First-principles data

| crystal | symmetry | system | method | remark | result |
|---|---|---|---|---|---|
| post-reactive complex in the gas-phase abstraction reaction of H atoms with NiCl2 to give NiCl and HCl | - | S = 1/2 | r2SCAN-D4//ωB97X-D3(BJ) | not checked against measurements | relative enthalpy at 298 K (vs. separated reactants) -128.2 kJ mol⁻¹ |
| gas-phase reaction SiH2Cl2 → SiCl2 + H2 | - | - | transition-state theory on r2SCAN-D4//PBE0-D3(BJ) | not checked against measurements | decadic logarithm of k∞ in s⁻¹ at a temperature of 200 °C -18.7; decadic logarithm of k∞ in s⁻¹ at a temperature of 300 °C -13.0; decadic logarithm of k∞ in s⁻¹ at a temperature of 400 °C -9.0 |
| gaseous WOI3 | - | 10 Pa in a N2 background of 100 Pa | unimolecular rate theory on CCSD(T)//PBE0-D3(BJ) | the same calculation in ωB97M-V missed its lab check on main-group rates | log10 of the upper-bound overall first-order rate of one-step unimolecular decomposition in s⁻¹ at 100 °C -17.7; log10 of the upper-bound overall first-order rate of one-step unimolecular decomposition in s⁻¹ at 200 °C -11.0; log10 of the upper-bound overall first-order rate of one-step unimolecular decomposition in s⁻¹ at 300 °C -6.9; log10 of the upper-bound overall first-order rate of one-step unimolecular decomposition in s⁻¹ at 400 °C -4.0; lower bound on the temperature at which the total one-step unimolecular decomposition rate reaches 0.01 s⁻¹ 500 °C |
| amorphous InGaZnO4 (cooled at 3 K/ps) | - | Zn atom (neighbours O at 1.91, 2.06 and 2.18 Å; H at 1.66 Å; nearest metal Zn at 2.74 Å; 1.61 Å from the defect) at an O vacancy holding one H (charge +1; as H on metal; the missing O was bonded to 2 Ga and 2 Zn; nearest metals Zn at 1.6 Å, Zn at 2.2 Å, Ga at 2.3 Å, Ga at 2.6 Å and Ga at 3.5 Å) | r2SCAN ΔSCF | not checked against measurements; a learned potential made the glass; without the cell's charged background, about 0.2 eV higher per unit of positive charge | Zn 2p chemical shift in binding energy, referenced to the average of all Zn sites in the defect-free film 0.61 eV |
| amorphous Al2O3 with 7.2 OH per nm² | - | trimethylaluminium adsorbed on a full inhibitor layer of aniline (bound by aniline + OH* → C6H6N* + H2O; 4.5 per nm²), less one molecule per cell,, 1.11 nm² cell | transition-state theory on ωB97M-V//r2SCAN+rVV10 | not checked against measurements; one patch of a glass that a learned potential made; the slab has a lower form; with estimated vibrations | Arrhenius Ea for molecular desorption at 250 °C 0.99 eV; log10 k_des (k_des in s⁻¹) for desorption of the intact molecule at 150 °C 4.1; log10 k_des (k_des in s⁻¹) for desorption of the intact molecule at 250 °C 6.3; log10 k_des (k_des in s⁻¹) for desorption of the intact molecule at 350 °C 7.9 |
| hexagonal Zr4Al3 | P6/mmm | (0001) single crystal, transport along [11-20], fully diffuse surface scattering (p = 0) | r2SCAN + a Boltzmann size-effect model | not checked against measurements; its bulk resistivity comes from a calculation that missed its lab check | 295 K resistivity of a 5 nm-thick film 41.0 uOhm cm; 295 K resistivity of a 10 nm-thick film 35.6 uOhm cm; 295 K resistivity of a 20 nm-thick film 32.7 uOhm cm |
| Al3Ti | I4/mmm | Al vacancy, D022 structure | RPBE | the same calculation in r2SCAN missed its lab check on diffusion in compounds | activation energy for migration within the ab plane 0.79 eV; Ea for diffusion in the a–b plane, formation energy included, stoichiometric material at 300 °C 2.90 eV; migration energy in the basal plane, referenced to the lowest-energy metastable state on the migration path 0.52 eV; migration energy along the c axis 1.14 eV; Q∥c (formation plus migration), stoichiometric crystal at 300 °C 3.26 eV |
| second transition state in the aqueous cleavage of the Si-Si bond of SiH2(OH)-SiH2PH2 (a cluster model of phosphorus-doped silicon) by F⁻ | - | 3 further explicit waters, etchant at 1 mol/L, associative path; at this point: Si-Si breaks | B3LYP-D4/C-PCM | - | interatomic distance r(Si-Si) for the bond to the departing group 3.039 Å; absolute value of the imaginary frequency 75 cm-1 |
| [Ni(H2O)6]²⁺ + C2H3N4⁻ = [Ni(C2H4N4)(OH)(H2O)4]⁺ + H2O (aqueous) | - | ligand, in any protonation state: 3-amino-1,2,4-triazole | PBE0-D3(BJ)/SMD//B3LYP-D4 with no outer waters | the same calculation in ωB97M-V/SMD missed its lab check; the method's mean absolute error on like measurements is 8.8 log units | decadic logarithm of the complexation constant at 25 °C 11.7 |
| first transition state in the aqueous cleavage of the In-O bond of In(OH)2(H2O)-OSn(OH)3 (a cluster model of an oxide of In, Ga, Zn or Sn, such as IGZO or ITO) by HCl | - | 3 further explicit waters, etchant at 1 mol/L, its parts already together, a path on which the metal first binds the new group; at this point: In-Cl forms | B3LYP-D4/C-PCM | - | In–O distance to the leaving group 2.107 Å; absolute value of the imaginary frequency 51 cm-1; forming In–Cl bond distance 3.369 Å; angle between the forming bond and the leaving-group bond 63 degrees |
| uncovered (111) face of rhodium | - | O atom (bonded to C, and to Rh of the surface; accepting an H bond from O) of intact adsorbed acetylacetone (enol), areal coverage of 1.01 per square nanometer | RPBE ΔSCF on r2SCAN+rVV10 geometries | its lab check passed, but had no case like this | O 1s core-level binding energy (CLBE, Fermi-level reference, aligned to one measured peak) 530.39 eV |
| ytterbium-doped Hf0.5Zr0.5O2, monoclinic P21/c polymorph, 18.8% cation-site substitution, 4.69% of O sites vacant as compensation | - | unstressed, disorder represented by a single Hf13Zr13Yb6O61 quasirandom cell | DFT (r2SCAN) | - | εr^S (static, mean) 18.1; smallest principal component of the clamped static dielectric tensor 16.0; intermediate principal clamped static permittivity ε^S 18.3; maximum principal value of the clamped static dielectric tensor (constant strain) 19.9 |